1. Ba2SnO4 (Fddd): MACE-MPA-0 (machine-learned potential) formation energy -2.40 eV per atom
2. Ag2CuAl (P4/mmm, #123): LDA DOS within ~0.2 eV of EF 0.291 states/eV per atom, Fermi-surface average of vF 11.34 10⁵ m/s
3. La3Ru2Si3 (C2/m, #12): r²SCAN+D3(BJ) formation energy -0.65 eV per atom
4. ZnIn2GeO6 (P-3m1, #164): BEEF-vdW (remark: without LO-TO splitting) highest phonon wavenumber at q = 0 (without LO–TO splitting) 633 cm-1
5. TiNbO4 (I-4m2, #119), +4.5% shear strain between [100] and [001]: LDA DOS within ~0.2 eV of EF 0.667 states/eV per atom, largest atomic spin magnetic moment 0.000 μ_B
6. Pb2OPo (P4/nmm, #129): r2SCAN formation energy -0.70 eV per atom
7. ZrNi2Sb (P6_3/mmc, #194): HSE06 average volume per atom 15.6 Å^3/atom
8. C4H8N2O2Se (P-1, #2), +1.5% uniaxial strain along [010]: HSE06+D3 lattice parameter a 5.896 angstrom, unit-cell edge length b 7.229 angstrom, cell parameter along the c axis 8.649 angstrom, theoretical density 1.913 g/cc, ⟨dNN⟩ 1.168 angstrom, shortest Se nearest-neighbour distance 1.890 angstrom
9. HfMo3W2N6 (P3m1, #156): MACE-MPA-0 (machine-learned potential) (remark: without LO-TO splitting) highest phonon wavenumber at q = 0 (without LO–TO splitting) 595 cm-1
10. SrMgCoGa2 (P4/mmm, #123), spins alternating (110) planes: PBEsol theoretical density 5.102 g/cc, ⟨dNN⟩ 2.509 angstrom
11. Na8Mo2N4SO3 (P1, #1), at 5 GPa: r2SCAN computed smallest valence-to-conduction band gap at the same k-point 2.899 eV
12. NbAg3 (P4/nmm): r2SCAN theoretical density 9.924 g/cc, ⟨dNN⟩ 2.838 angstrom, lattice parameter a 2.838 angstrom, cell parameter along the c axis 17.30 angstrom, average Nb-site bond length (12 nearest neighbors) 2.952 angstrom
13. Cr3Cu (Cmmm, #65): SevenNet-0 (machine-learned potential) average volume per atom 11.6 Å^3/atom
14. La2CdZnAs2O2 (P-4m2): BEEF-vdW elastic constant C33 82.44 GPa, elastic constant C44 21.71 GPa, polycrystalline Poisson's ratio ν (Hill average) 0.285, longitudinal wave velocity of the polycrystalline aggregate 4.045 km s⁻¹, polycrystalline transverse sound velocity 2.219 km s⁻¹, Debye temperature from elastic constants 268.8 K
15. NiZn2Al (P6_3/mmc, #194): r2SCAN lattice parameter a 4.059 angstrom, cell parameter along the c axis 7.623 angstrom, theoretical density 6.609 g/cc, ⟨dNN⟩ 2.414 angstrom
16. GeSiO4 (P-42_1m, #113): HSE06@PBE computed E_gap 5.10 eV